formula & case & method & remark & thermochemical threshold energy at 0 K [eV] \\
\hline
dissociative attachment process e + HNC → H⁻ + CN in the gas phase & parent molecule: hydrogen isocyanide & CCSD(T)//ωB97X-D3(BJ) & not checked against measurements & 4.04 \\